{"compound": "CoPt4Cu3", "space_group": "P3m1", "method": "EAM (force field)", "lowest zone-center optical phonon frequency (negative if imaginary) [cm⁻¹]": 29.65}
{"compound": "BeHgZn2S4", "space_group": "R3m", "method": "BEEF-vdW", "lowest zone-center optical phonon frequency (negative if imaginary) [cm⁻¹]": 29.02}
{"compound": "Ni13Co2", "space_group": "C2/m", "method": "PET-OMat-S (machine-learned potential)", "lowest zone-center optical phonon frequency (negative if imaginary) [cm⁻¹]": 129.2}
{"compound": "Zn3SiO2F6", "space_group": "P-3m1", "method": "SevenNet-l3i5+D3(BJ) (machine-learned potential)", "lowest zone-center optical phonon frequency (negative if imaginary) [cm⁻¹]": -47.01}
{"compound": "MnFe3Co3", "space_group": "Fmm2", "method": "MACE-MPA-0 (machine-learned potential)", "lowest zone-center optical phonon frequency (negative if imaginary) [cm⁻¹]": 37.91}
{"compound": "TiMnIrSn", "space_group": "F-43m", "method": "MACE-MPA-0 (machine-learned potential)", "lowest zone-center optical phonon frequency (negative if imaginary) [cm⁻¹]": 148.9}
{"compound": "Ta4Mn", "space_group": "I4/m", "method": "MACE-MPA-0 (machine-learned potential)", "lowest zone-center optical phonon frequency (negative if imaginary) [cm⁻¹]": 102.1}
{"compound": "HfGeO4", "space_group": "I41/amd", "method": "MACE-MPA-0 (machine-learned potential)", "lowest zone-center optical phonon frequency (negative if imaginary) [cm⁻¹]": 117.5}
{"compound": "W3S5Se", "space_group": "P3m1", "method": "GFN1-xTB (tight binding)", "remark": "doubtful: it relaxed to a cell whose proportions differ from the given one's by over 8%", "lowest zone-center optical phonon frequency (negative if imaginary) [cm⁻¹]": 21.35}
{"compound": "MgMnCu2N", "space_group": "P4/mmm", "method": "MACE-MPA-0 (machine-learned potential)", "remark": "not the ground state", "lowest zone-center optical phonon frequency (negative if imaginary) [cm⁻¹]": 60.63}
{"compound": "Co4NiPt3", "space_group": "Cm", "method": "MACE-MPA-0 (machine-learned potential)", "lowest zone-center optical phonon frequency (negative if imaginary) [cm⁻¹]": 66.47}
{"compound": "ScSnCl5", "space_group": "Immm", "method": "PET-MAD-S 1.6 (machine-learned potential)", "lowest zone-center optical phonon frequency (negative if imaginary) [cm⁻¹]": -71.82}
{"compound": "LaCuAl", "space_group": "P-6m2", "method": "SevenNet-0 (machine-learned potential)", "lowest zone-center optical phonon frequency (negative if imaginary) [cm⁻¹]": 63.12}
{"compound": "PdCo2Pt5Ni2", "space_group": "P2/m", "method": "PBEsol", "lowest zone-center optical phonon frequency (negative if imaginary) [cm⁻¹]": 52.67}
{"compound": "Ta2Au9Ni", "space_group": "P4/mmm", "method": "EAM (force field)", "remark": "doubtful: it relaxed to a cell whose proportions differ from the given one's by over 8%", "lowest zone-center optical phonon frequency (negative if imaginary) [cm⁻¹]": 39.29}
{"compound": "Na2LiSbTe4", "space_group": "I-4", "method": "SevenNet-l3i5 (machine-learned potential)", "lowest zone-center optical phonon frequency (negative if imaginary) [cm⁻¹]": -30.01}
{"compound": "Pb2CdSnS4", "space_group": "R-3m", "method": "SevenNet-l3i5 (machine-learned potential)", "lowest zone-center optical phonon frequency (negative if imaginary) [cm⁻¹]": 32.57}
{"compound": "SrVS3", "space_group": "Cmc2_1", "method": "SevenNet-0 (machine-learned potential)", "lowest zone-center optical phonon frequency (negative if imaginary) [cm⁻¹]": -55.59}
{"compound": "C4H12I4N2", "space_group": "P-1", "system": "at 4 GPa", "method": "PBEsol", "lowest zone-center optical phonon frequency (negative if imaginary) [cm⁻¹]": 50.70, "one-third of the trace of the high-frequency dielectric tensor": 5.373, "directionally averaged long-wavelength refractive index": 2.318}
{"compound": "ordered Li3As0.5Sb0.5", "space_group": "P-6m2", "method": "BEEF-vdW", "lowest zone-center optical phonon frequency (negative if imaginary) [cm⁻¹]": -323.5}
{"compound": "CS2", "space_group": "P4_2/mnm", "system": "pressure: 1.5 GPa", "method": "r²SCAN+rVV10", "lowest zone-center optical phonon frequency (negative if imaginary) [cm⁻¹]": 78.00}
{"compound": "Al2In6P2Sb5As", "space_group": "Cm", "method": "PET-OMAD-S (machine-learned potential)", "lowest zone-center optical phonon frequency (negative if imaginary) [cm⁻¹]": 32.50}
{"compound": "MgAs2", "space_group": "Cmce", "method": "SevenNet-l3i5 (machine-learned potential)", "lowest zone-center optical phonon frequency (negative if imaginary) [cm⁻¹]": 45.83}
{"compound": "YCo2As2", "space_group": "I4/mmm", "method": "PET-OMat-S (machine-learned potential)", "lowest zone-center optical phonon frequency (negative if imaginary) [cm⁻¹]": 117.0}